Computed values

amorphous InGaZnO4 of low density (5.53 g/cm³), H atom (neighbours Zn at 1.63 Å (which has 3 O), Zn at 1.74 Å (3 O), In at 2.30 Å (4 O); nearest O at 2.49 and 2.76 Å) at interstitial H (charge -1; as H on metal; nearest metals Zn at 1.6 Å, Zn at 1.7 Å, In at 2.3 Å, Ga at 3.3 Å and Zn at 3.5 Å) / HSE06 on r2SCAN geometries (remark: such values missed their lab check, which had only other elements; a learned potential made the glass; usually not the lowest form at this charge) / C_Q(²H): 0.072 MHz / η$_{Q}$: 0.46